Relaxed structures from a DFT study of an O vacancy near the interface of Hf0.5Zr0.5O2/SiO2 on Si(001)

They can include metastable forms and reference structures, such as a clean host or a free molecule. Learned potentials proposed many of the starting structures, and made any amorphous part.

A periodic cell (H8Hf34O259Si244Zr32, charge -1, net moment 1 μB), relaxed in HSE06:
577
Lattice="10.8885 10.8885 0 -10.8885 10.8885 0 1.0861 -0.355 38.0228" pbc="T T T"
O -2.554 8.095 0.223
O 2.861 13.607 0.156
O -2.483 19.056 0.199
Si -1.41 9.247 0.284
Si 4.036 14.733 0.306
Si -6.244 15.273 0.332
Si -1.325 20.267 0.28
Si 0.673 0.784 0.383
Si 2.034 7.027 0.394
Si 1.602 12.61 0.43
Si 2.006 17.968 0.396
Si -3.68 6.961 0.517
Si -6.801 9.428 0.462
Si 4.123 9.377 0.451
Si -3.605 17.929 0.49
Si -1.676 3.518 0.648
Si -3.358 12.689 0.603
Si 7.521 12.66 0.601
Si -1.698 14.473 0.636
Si -8.124 11.042 1.535
Si 0.26 8.121 1.562
Si 2.834 10.933 1.635
Si 0.256 19.077 1.57
Si 3.039 5.403 1.716
Si -2.393 10.893 1.729
Si -5.193 13.661 1.69
Si 5.68 13.655 1.674
Si 3.026 16.355 1.724
Si 0.142 2.594 1.794
Si -2.562 5.354 1.8
Si -5.255 8.201 1.752
Si 5.66 8.178 1.755
Si 8.478 10.881 1.755
Si -2.56 16.3 1.803
Si 0.113 13.65 1.867
Si -6.636 12.254 2.943
Si 1.556 4.055 2.997
Si -1.095 6.766 3
Si 1.536 9.52 3.01
Si -9.325 9.58 2.987
Si 4.273 12.261 2.994
Si -1.075 17.692 3.002
Si -6.547 6.809 3.135
Si 4.341 6.781 3.118
Si -3.845 9.559 3.057
Si 7.017 9.568 3.074
Si 1.568 15.049 3.08
Si -1.146 1.307 3.233
Si -3.963 4.103 3.17
Si -1.092 12.176 3.202
Si -3.931 15.003 3.167
Si 0.233 5.425 4.394
Si -2.471 8.149 4.373
Si -7.977 8.211 4.385
Si 2.922 8.173 4.39
Si -5.259 10.921 4.365
Si 5.618 10.905 4.408
Si -7.949 13.609 4.368
Si -2.521 13.597 4.449
Si 2.931 13.626 4.388
Si -2.48 19.048 4.376
Si -2.565 2.705 4.475
Si -5.248 5.468 4.538
Si -10.64 10.837 4.491
Si 0.265 10.827 4.503
Si -5.239 16.349 4.536
Si 0.22 16.38 4.451
Si -1.152 4.084 5.774
Si 4.255 4.069 5.794
Si -3.827 6.83 5.806
Si 1.566 6.806 5.753
Si -6.591 9.547 5.759
Si -1.146 9.485 5.797
Si 4.277 9.532 5.776
Si -3.904 12.246 5.772
Si 6.963 12.244 5.805
Si -9.281 12.252 5.781
Si 1.611 12.254 5.795
Si -1.141 14.978 5.785
Si 4.255 14.969 5.81
Si -3.826 17.718 5.806
Si 1.577 17.741 5.781
Si -1.147 20.381 5.798
Si 0.219 2.72 7.13
Si 2.915 5.46 7.129
Si -5.221 8.192 7.136
Si 5.665 8.184 7.142
Si -2.522 10.88 7.11
Si 8.365 10.879 7.118
Si -5.247 13.61 7.136
Si 0.22 13.611 7.141
Si 2.913 16.363 7.138
Si -2.489 5.445 7.165
Si 0.214 8.133 7.151
Si -7.934 10.903 7.158
Si 2.949 10.898 7.172
Si 5.627 13.614 7.157
Si -2.494 16.332 7.169
Si 0.208 19.043 7.169
Si -1.169 1.357 8.475
Si -3.885 4.079 8.5
Si 1.564 4.109 8.489
Si -6.588 6.81 8.491
Si -1.141 6.802 8.538
Si 4.295 6.801 8.488
Si -9.313 9.526 8.498
Si -3.856 9.544 8.503
Si 1.568 9.512 8.495
Si 7.029 9.542 8.506
Si -1.171 12.243 8.475
Si -6.572 12.263 8.523
Si 4.307 12.262 8.537
Si -3.887 14.963 8.497
Si 1.566 15.003 8.495
Si -1.142 17.691 8.541
Si 2.956 2.78 9.838
Si 0.168 10.857 9.826
Si 11.061 10.865 9.828
Si 2.95 13.67 9.848
Si -5.237 5.444 9.862
Si 0.214 5.437 9.886
Si 5.649 5.439 9.86
Si -7.933 8.178 9.859
Si -2.518 8.175 9.88
Si 2.954 8.173 9.858
Si 8.368 8.173 9.883
Si -5.192 10.909 9.871
Si 5.696 10.908 9.875
Si -2.538 13.59 9.856
Si 8.352 13.592 9.856
Si 0.212 16.327 9.89
Si 1.563 1.375 11.074
Si 1.558 12.26 11.074
Si -1.2 4.081 11.198
Si -3.898 6.814 11.221
Si 1.588 6.816 11.22
Si 6.987 6.811 11.22
Si -6.53 9.531 11.2
Si 4.356 9.528 11.2
Si -1.202 14.968 11.198
Si 1.589 17.707 11.22
Si 4.317 4.102 11.273
Si -1.181 9.535 11.268
Si 9.709 9.536 11.266
Si -3.859 12.243 11.29
Si 7.03 12.245 11.29
Si 4.319 14.993 11.274
Si 0.177 2.651 12.436
Si -7.919 10.97 12.404
Si 2.967 10.969 12.403
Si 0.173 13.536 12.437
Si -2.549 5.461 12.574
Si 2.968 5.514 12.61
Si -5.204 8.178 12.636
Si 0.222 8.17 12.58
Si 5.683 8.176 12.635
Si -2.551 16.347 12.574
Si 2.968 16.404 12.61
Si 0.223 19.06 12.58
Si -2.556 10.847 12.701
Si 8.335 10.848 12.7
Si -5.21 13.617 12.66
Si 5.68 13.617 12.661
Si 1.533 4.041 13.71
Si -9.219 9.603 13.748
Si 1.668 9.602 13.748
Si 1.532 14.928 13.707
Si -1.158 6.814 13.931
Si -6.609 12.202 13.929
Si -1.104 12.208 13.934
Si 4.279 12.201 13.927
Si 9.787 12.21 13.932
Si -1.158 17.702 13.928
Si -3.876 15.011 14.029
Si 7.014 15.011 14.029
Si -6.633 6.922 14.054
Si 4.254 6.921 14.055
Si -3.882 9.477 14.153
Si 7.007 9.476 14.151
Si 2.624 2.519 15.07
Si 0.045 5.178 15.065
Si 2.623 13.406 15.069
Si 0.044 16.065 15.063
Si 0.566 0.186 15.166
Si -2.163 2.968 15.192
Si -7.606 8.78 15.222
Si 3.283 8.779 15.221
Si -5.788 10.403 15.231
Si 5.101 10.402 15.228
Si 0.565 11.074 15.166
Si -2.165 13.856 15.193
Si -5.031 5.77 15.321
Si 5.857 5.769 15.321
Si -2.644 7.845 15.469
Si 8.245 7.844 15.468
O 1.566 1.396 15.606
O 1.565 12.285 15.605
O -1.047 4.083 15.672
O -1.048 14.971 15.671
O -3.821 6.764 15.778
O 7.067 6.764 15.777
H 0.828 5.802 16.153
H 0.828 16.689 16.151
O 3.049 3.325 16.417
O 3.048 14.213 16.416
O -2.717 13.096 16.531
O 8.173 13.095 16.53
O 0.328 10.259 16.574
H -5.509 10.83 16.632
H 5.381 10.83 16.629
O 0.328 21.148 16.573
O 5.127 5.408 16.734
O 2.507 8.669 16.697
O 5.127 16.296 16.733
O 2.506 19.557 16.697
O -1.971 8.105 16.957
O -1.971 18.993 16.956
Si 1.301 9.377 17.543
Si 1.3 20.266 17.543
O -4.409 14.452 17.929
O 6.479 14.451 17.927
Si 2.586 3.393 17.962
O -0.845 5.939 18.006
Si -3.023 13.625 18.026
Si 7.865 13.624 18.025
Si 2.586 14.281 17.961
O -0.844 16.828 18.006
O 1.07 4.004 18.089
Si 5.314 4.659 18.142
O 1.07 14.892 18.089
Si 5.314 15.547 18.14
Si -1.09 7.529 18.202
O 0.348 8.264 18.228
Si -1.091 18.417 18.201
O 0.347 19.153 18.227
O -1.662 3.502 18.505
O -1.662 14.39 18.505
O 3.826 4.216 18.638
O -8.235 12.806 18.59
O 2.653 12.806 18.59
O 3.826 15.104 18.637
Si -0.384 4.519 18.651
O -8.913 10.274 18.709
O 1.977 10.274 18.709
Si -0.384 15.407 18.651
O -3.416 12.417 19
O 7.471 12.417 18.999
O -4.96 5.584 19.32
O 5.928 5.586 19.321
Si -8.828 11.661 19.543
Si 2.061 11.661 19.543
O -1.858 7.774 19.639
O -1.86 18.661 19.638
O 0.554 1.261 19.919
O 0.555 12.149 19.922
O -4.241 10.113 20.007
O 6.646 10.113 20.008
O -0.169 4.757 20.227
O -0.169 15.645 20.227
Si -3.364 11.464 20.288
Si 7.523 11.465 20.288
O -1.774 11.157 20.486
O 9.113 11.158 20.486
Si -4.516 5.226 20.837
Si -4.517 16.115 20.838
O -7.961 11.506 20.892
O 2.93 11.505 20.891
Si -0.508 1.041 21.089
O -3.068 4.585 21.118
Si -0.507 11.929 21.091
O -3.069 15.474 21.119
Si -1.68 8.019 21.236
Si -1.681 18.907 21.236
Hf -4.891 8.829 21.333
Hf 5.996 8.829 21.335
O -4.529 6.7 21.529
O 6.358 6.7 21.531
O -5.607 15.082 21.484
O 5.282 15.081 21.483
O -0.505 8.971 21.615
O -0.506 19.859 21.612
O 3.26 5.791 21.724
O -3.821 12.13 21.677
O 7.065 12.13 21.677
O 3.26 16.679 21.721
Zr -1.164 4.494 21.843
Zr -1.165 15.381 21.843
O -0.858 2.431 21.919
O -6.737 8.266 21.937
O 4.151 8.266 21.94
O -0.857 13.319 21.919
O -3.025 8.598 22.046
O 7.863 8.598 22.047
O -1.557 6.617 22.095
O -1.557 17.506 22.096
O 2.857 3.18 22.214
Si 3.894 4.398 22.248
O 1.56 7.718 22.205
O 2.857 14.068 22.212
Si 3.893 15.287 22.246
O 1.56 18.606 22.201
O 0.14 0.301 22.379
Si 3.026 7.216 22.43
O 0.139 11.19 22.382
Si 3.026 18.105 22.426
O -5.458 10.283 22.625
O 5.428 10.284 22.626
Hf -7.753 11.961 22.804
Hf 3.136 11.96 22.803
O 0.395 4.813 23.189
Zr 0.696 9.253 23.165
O 0.395 15.7 23.19
Zr 0.695 20.141 23.162
O -8.299 9.997 23.314
O 2.59 9.998 23.317
Zr -3.301 6.664 23.367
Zr -3.301 17.552 23.369
Hf -4.305 11.771 23.572
Hf 6.582 11.771 23.573
O -6.003 12.84 23.61
O 4.884 12.838 23.612
O 1.588 1.848 23.762
O 1.589 12.737 23.762
O 3.845 4.623 23.903
O -4.42 5.047 23.871
O 3.844 15.512 23.901
O -4.42 15.936 23.874
Hf -0.453 1.576 23.985
O -2.033 4.903 23.976
Hf -0.452 12.464 23.988
O -2.478 12.896 24.043
O 8.409 12.896 24.042
O -2.033 15.79 23.976
O 3.349 7.233 24.099
O -5.007 7.638 24.1
O 5.881 7.637 24.103
O 3.349 18.121 24.096
Hf 1.846 3.853 24.227
Zr -6.447 9.228 24.175
Zr 4.442 9.228 24.178
Hf 1.847 14.742 24.227
O 0.583 7.856 24.724
O 0.583 18.743 24.719
Zr -0.461 6.05 24.786
O -2.163 7.472 24.834
O -0.257 10.663 24.8
O 10.628 10.661 24.794
Zr -0.462 16.937 24.787
O -2.164 18.358 24.836
O -4.649 10.189 24.946
O 6.24 10.189 24.946
Hf 5.041 5.951 25.045
Hf 5.041 16.84 25.043
O -7.178 11.237 25.122
O 3.711 11.235 25.13
Zr -3.38 14.534 25.077
Zr 7.507 14.535 25.073
O 0.114 3.09 25.31
O 0.115 13.978 25.313
O 1.387 5.505 25.502
O 1.388 16.393 25.501
O -4.315 12.604 25.569
O 6.573 12.603 25.57
Zr -6.351 13.107 25.773
Zr 4.537 13.106 25.775
O 2.706 3.032 25.95
O 2.706 13.921 25.951
O -5.303 14.935 25.982
O 5.585 14.936 25.981
Hf 2.151 7.339 26.075
O -7.186 8.794 26.082
O 3.703 8.792 26.087
Hf 2.152 18.229 26.07
O -4.183 6.292 26.377
O 6.704 6.291 26.381
O 3.761 6.063 26.573
O -2.264 9.775 26.589
O 8.624 9.772 26.587
O 3.762 16.954 26.57
O -1.1 6.021 26.661
O -1.1 16.905 26.662
Hf -2.583 7.601 26.843
Hf 8.305 7.599 26.846
Hf -0.354 10.461 26.849
Hf 10.534 10.464 26.843
Zr -4.062 10.658 26.82
Zr 6.83 10.657 26.819
O 1.464 0.798 26.918
O 1.272 9.141 26.94
O 1.466 11.686 26.927
O 1.27 20.029 26.933
O -2.902 3.772 26.97
Zr -7.865 10.491 26.973
Zr 3.025 10.49 26.98
O -2.902 14.657 26.975
O -0.95 1.49 27.121
O -0.946 12.377 27.128
Hf 0.93 2.736 27.22
Hf 0.931 13.624 27.22
O -6.176 11.799 27.396
O 4.711 11.8 27.402
O -4.362 8.821 27.626
O 6.525 8.823 27.628
Zr -4.389 4.945 27.952
Zr -4.388 15.833 27.955
O 1.903 6.896 28.115
O -0.925 7.938 28.107
O 1.905 17.787 28.109
O -0.928 18.822 28.107
O -3.613 12.054 28.235
O 7.274 12.053 28.236
O -0.499 3.944 28.261
O -0.498 14.828 28.267
O 2.249 3.782 28.392
O 2.247 14.672 28.393
Hf -2.011 13.414 28.465
Hf 8.876 13.418 28.46
O -5.971 14.57 28.513
O 4.914 14.569 28.51
Zr 3.356 5.489 28.569
O -2.866 6.197 28.603
Zr 3.356 16.38 28.567
O -2.865 17.08 28.607
Hf -0.933 5.882 28.827
Hf -0.932 16.767 28.827
O -5.679 6.42 28.915
O 5.207 6.42 28.916
O -0.271 10.348 28.937
O 10.611 10.347 28.927
O -8.118 9.726 28.951
O 2.77 9.725 28.96
Zr 0.821 8.53 29.061
Zr 0.818 19.417 29.054
Zr -5.276 12.799 29.275
Zr 5.608 12.797 29.271
O 0.91 1.885 29.42
O 0.916 12.772 29.439
Hf -5.104 8.348 29.465
Hf 5.777 8.35 29.466
O -3.591 14.368 29.487
O 7.296 14.373 29.479
O -5.472 10.483 29.697
O 5.41 10.481 29.704
O -7.145 12.41 29.951
O 3.74 12.408 29.964
O 0.183 6.947 30.194
O 0.188 17.829 30.186
Hf 2.352 2.968 30.282
O -1.634 12.771 30.345
O 9.255 12.781 30.34
Hf 2.357 13.865 30.286
O 2.908 15.99 30.449
O 2.908 5.095 30.451
O -3.5 8.235 30.463
O 7.38 8.225 30.459
Hf -7.266 10.38 30.585
Hf 3.62 10.379 30.598
Zr -0.002 11.39 30.665
Zr 10.881 11.389 30.654
O -1.342 4.685 30.81
O -1.339 15.56 30.826
O -6.459 8.497 30.968
O 4.425 8.493 30.976
O 0.889 9.371 30.974
O 0.881 20.259 30.961
O -5.048 13.419 31.343
O 5.842 13.418 31.329
Zr -2.968 14.149 31.498
Zr 7.919 14.155 31.494
O 1.972 0.865 31.64
O 1.046 3.696 31.723
O 1.972 11.752 31.68
O 1.058 14.587 31.732
Si -0.314 4.516 32.034
Si -3.165 8.43 32.028
Si 7.725 8.428 32.022
Si -0.304 15.4 32.046
O 3.492 3.377 32.157
O -3.807 4.962 32.177
Hf 0.28 7.875 32.237
O 3.501 14.275 32.153
O -3.805 15.837 32.188
Hf 0.284 18.765 32.231
O 2.407 7.218 32.34
O -1.707 7.867 32.281
O 2.41 18.111 32.332
O -1.703 18.756 32.266
O -3.405 9.975 32.409
O 7.482 9.974 32.394
O -0.999 11.024 32.376
O 9.883 11.027 32.364
Zr 2.509 5.187 32.56
Si -6.067 13.494 32.617
Si 4.83 13.501 32.607
Zr 2.52 16.084 32.565
O 0.346 5.823 32.698
O -7.685 9.852 32.75
O -3.078 12.612 32.718
O 7.804 12.611 32.703
O 0.35 16.714 32.699
O -4.371 7.621 32.848
O 3.223 9.852 32.772
O 6.528 7.617 32.852
Hf -6.823 7.975 33.038
Hf 4.067 7.963 33.042
Si -2.469 11.158 33.027
Si 8.413 11.158 33.016
Si -8.145 11.378 33.045
O -6.626 12.001 32.952
O 4.269 12.015 32.969
O 4.747 16.869 33.043
O -1.134 3.621 33.143
O 4.758 5.976 33.055
Si 2.759 11.374 33.075
Si -4.498 5.974 33.195
Si 6.402 5.972 33.203
O -1.103 14.494 33.163
O 5.43 14.213 33.943
O 0.301 8.723 34.025
O -5.501 14.182 33.979
O 0.319 19.633 34.001
O 1.899 0.827 34.33
O 1.937 11.68 34.393
O 2.46 5.241 34.507
O 2.451 16.145 34.513
O -3.699 5.873 34.607
O -2.614 10.981 34.645
O 8.257 10.978 34.633
O -3.676 16.751 34.608
Si -0.907 3.459 34.809
Si -0.889 14.341 34.826
O 3.422 7.654 34.898
O 3.43 18.551 34.893
O 0.621 2.923 35.119
O 0.632 13.775 35.168
O -1.621 7.477 35.343
O -2.089 13.417 35.343
O 8.792 13.409 35.323
O -1.602 18.379 35.283
O -1.264 4.926 35.364
O 3.49 13.431 35.42
O -1.233 15.817 35.369
Si -0.121 19.074 35.446
Si 1.913 1.94 35.525
O 3.472 2.471 35.502
Si 2.461 6.492 35.536
Si -0.128 8.147 35.463
Si 1.965 12.841 35.538
Si -5.803 13.64 35.51
Si 5.116 13.691 35.475
Si 2.458 17.401 35.539
Si -2.402 6.078 35.578
O -4.673 12.456 35.628
O 6.207 12.472 35.606
Si -2.364 16.985 35.557
Si -3.059 12.149 35.669
Si 7.82 12.149 35.66
O 0.948 6.995 35.811
O 0.952 17.92 35.804
O -0.069 9.217 36.709
O 5.439 14.689 36.72
O -0.084 20.159 36.661
O -5.524 14.624 36.761
O 1.722 1.229 36.921
O 2.894 5.924 36.989
O 1.885 12.146 36.997
O 2.877 16.836 36.999
O -3.017 6.011 37.073
O -2.963 16.955 37.056
O -2.702 11.707 37.166
O 8.161 11.701 37.157
H -0.179 3.591 37.315
H -5.031 9.605 37.272
H 5.839 9.6 37.257
H -0.134 14.516 37.319
O -6.76 7.908 37.994
O 4.125 7.888 38.002
